When tetragonal Al2InGaN4 (space group I-4, tetragonal) is calculated with PBEsol, the transverse speed of sound in a polycrystal is 4.293 km/s and the elastic Debye temperature is 625.2 K.
When monoclinic Ta3W3B4 (space group C2, monoclinic) is calculated with PBEsol, the density of states within about 0.4 eV of the Fermi level is 0.326 states/eV per atom.
We ran HSE06 on orthorhombic Ga2MnWO8 (space group Cmmm, orthorhombic) and found that its hole mass (harmonic mean over directions) is 1.726 m_e and its largest spin moment on one atom is 2.739 μB.
We ran BEEF-vdW on Sc2PdPt8Bi (space group Cm) (close pair) (remark: doubtful: it includes the strain energy of another functional's geometry) and found that its interaction energy of the pair (negative for attraction) is -0.240 eV.
We ran r2SCAN on Mg2Zn3SSe4 (space group Imm2) and found that its mean electron effective mass is 0.18 electron masses.
We ran HSE06 on a (10-11) film of Mn3Sn2 (about 9 Å thick) (remark: not the ground state; doubtful: the result may owe much to the strain of another method's geometry) and found that its density of states within about 0.2 eV of the Fermi level is 0.382 states/eV per atom, its spin polarisation near the Fermi level is -20.52 % and its largest spin moment on one atom is 3.664 μB.
We ran r2SCAN on tetragonal In2Al2PAs3 (space group P-4m2, tetragonal) and found that its volume is 24.9 Å³ per atom.
When the (11-20) face of rhombohedral In5NAs3Sb (space group R3m, rhombohedral) (4.2 Å thick) is calculated with PBEsol, the ionization potential is 5.25 eV.
We ran HISS on the (100) face of tetragonal SrIrNiSb2 (space group P4/nmm, tetragonal) (13.6 Å thick) and found that its calculated band gap is 0.00 eV.
When the (110) face of cubic ScNiSn (space group F-43m, cubic) (10.8 Å thick) is calculated with r2SCAN, the density of states within about 0.2 eV of the Fermi level is 0.642 states/eV per atom.
We ran PBEsol on the (010) face of monoclinic YZr5N6 (space group C2/m, monoclinic) (9.7 Å thick) and found that its density of states within about 0.2 eV of the Fermi level is 0.335 states/eV per atom.
When Pb_Ag in rhombohedral Ag3VS3Se (space group R3m, rhombohedral) (1 out of 12) is calculated with HSE06, the calculated widest gap near the Fermi level is 1.582 eV, the calculated gap between filled and empty levels is 1.582 eV, the net spin moment of the cell is 1 μB and the largest spin moment on one atom is 0.999 μB.
When Cu_Mg in MgAl2O4 spinel (space group Fd-3m, cubic) (25% Cu doping) is calculated with HSE06+SOC (remark: doubtful: the cells may differ in a second way, such as a distortion that only some of them made, so their differences needn't come from the stated change), the calculated widest gap near the Fermi level is 3.188 eV and the calculated gap between filled and empty levels is 3.188 eV.
When the (11-20) face of trigonal Pt3Pd2Zn4 (space group P-3m1, trigonal) (8.5 Å thick) is calculated with HISS, the density of states within about 0.2 eV of the Fermi level is 0.229 states/eV per atom.
When the (100) surface of AgCuAl2S4 (space group I-42m) (13.3 Å film) is calculated with HSE06, the ionization potential is 6.63 eV.
When a neutral Se vacancy (next to 2 Ti and 1 Zr) in ZrTiSe4 (space group C2/m) (36-atom cell) is calculated with r²SCAN+D3(BJ), the density of states within about 0.4 eV of the Fermi level is 0.395 states/eV per atom.
When the (11-20) surface of La2CoCuO6 (space group R-3) (10.9 Å film) is calculated with r2SCAN (remark: doubtful), the largest spin moment on one atom is 2.188 μB.
When a neutral Sb-on-Se antisite in La4SbP2Se (space group P2/m) (32-atom cell, from the pure elements) is calculated with PET-OMAD-S (machine-learned potential), the formation energy is 1.99 eV.
When Mg_Ga (next to 4 Sb) in orthorhombic Ga3AlAsSb3 (space group Pmm2, orthorhombic) (1 out of 12) is calculated with PBEsol (remark: doubtful), the substitution energy is 0.39 eV.
When tetragonal NaTaN2 (space group I-42d, tetragonal) is calculated with HISS, the mean electron effective mass is 0.73 electron masses.
When the (100) face of tetragonal BaCuBiAs (space group P4/nmm, tetragonal) (4.4 Å thick) is calculated with SevenNet-0 (machine-learned potential), the surface energy is 0.36 J/m².
We ran r2SCAN on orthorhombic Hf3VN (space group Cmcm, orthorhombic) and found that its formation energy is -0.70 eV per atom.
We ran HSE06 on the (100) surface of GaO (space group Immm) (9.8 Å film) and found that its electron affinity is 3.31 eV.
We ran B3PW91 on Eu_Ba (10-fold site) in monoclinic BaHBr2 (space group P2/m, monoclinic) (1 out of 8) and found that its calculated gap between filled and empty levels is 3.803 eV, its net spin moment of the cell is 7 μB and its largest spin moment on one atom is 6.735 μB.
We ran PET-OMat-S (machine-learned potential) on the (110) face of orthorhombic Cu2SnS2Se (space group Cmc21, orthorhombic) (5.8 Å thick) and found that its surface energy is 0.36 J/m².
We ran LDA on neutral V_Se in rhombohedral Sc2GeSe (space group R-3m, rhombohedral) (28-atom host supercell, chemical potentials taken from the elemental phases) (remark: doubtful: it includes the strain energy of another functional's geometry) and found that its formation energy is 4.66 eV.
When tetragonal Mg5AgIn4 (space group P4/mmm, tetragonal) is calculated with PET-OMat-S (machine-learned potential), the bulk modulus is 45 GPa.
We ran BLYP on Au_Zn (8-fold site) in rhombohedral Ca4Zn3Sn (space group R-3m, rhombohedral) (1 out of 12) and found that its density of states within about 0.4 eV of the Fermi level is 0.602 states/eV per atom.
We ran r²SCAN+rVV10 on a neutral N vacancy (site 7 of 8) in Sc4InGa3N8 (space group P3m1) (48-atom cell, from the pure elements) and found that its formation energy is 3.52 eV.
We ran AM05 on trigonal HfTi9Ge6 (space group P312, trigonal) and found that its density of states within about 0.4 eV of the Fermi level is 0.775 states/eV per atom.
When Nb substituting for In in CdIn2O4 (space group I41/amd) (1 in 8) is calculated with PBEsol+SOC (remark: doubtful: the moment doesn't fit the electron count, so bands are partly filled on this k-mesh), the net spin moment of the cell is 0.773 μB, the largest spin moment on one atom is 0.521 μB and the largest orbital moment on one atom, in size is 0.052 μB.
We ran rVV10 on a free-standing 2D crystal of monoclinic Sb2SeTe2 (space group P21/m, monoclinic) (2-layer stack) and found that its ionization potential is 5.14 eV.